compound	space group	method	result
FePd8Ag2	C2/m	DFT (r2SCAN)	magnetisation 0.39 T; spin polarisation at Fermi level -58 %
RhRuFeTi	F-43m	DFT (r2SCAN)	magnetisation 1.00 T; spin polarisation at Fermi level -25 %
Pu2Cs2F7	Cmmm	DFT (r2SCAN)	magnetisation 0.54 T; spin polarisation at Fermi level 98 %
RbUP2O8	P-3m1	r2SCAN+U	magnetisation 0.055 T
NpCl4	C2/m	r2SCAN+rVV10	magnetisation 0.26 T
PuCa2LiS4	P2/m	DFT (r2SCAN)	magnetisation 0.32 T
In2ScY4	R-3m	DFT (r2SCAN)	magnetisation 0.16 T; spin polarisation at Fermi level 66 %
Pu2LaRb3O9	P3m1	DFT (r2SCAN)	magnetisation 0.092 T
La8ZnSi2	C2/m	DFT (r2SCAN)	magnetisation 0.022 T; spin polarisation at Fermi level -3 %
MgCr2S4	P-3m1	r2SCAN+rVV10	magnetisation 0.57 T
Sn7Cr8La21C12	R3m	DFT (r2SCAN)	magnetisation 0.012 T; spin polarisation at Fermi level -40 %
MgV4O20P4	P-1	r2SCAN+U	magnetisation 0.071 T
Co2Hf3Si3	Cmcm	DFT (r2SCAN)	magnetisation 0.13 T; spin polarisation at Fermi level -24 %
Pb4Pu5	P6_3/mcm	DFT (r2SCAN)	magnetisation 1.30 T; spin polarisation at Fermi level 76 %
RhMnAs	Pnma	DFT (r2SCAN)	magnetisation 0.97 T; spin polarisation at Fermi level -12 %
VKFr2F6	R-3m	r2SCAN+U	magnetisation 0.12 T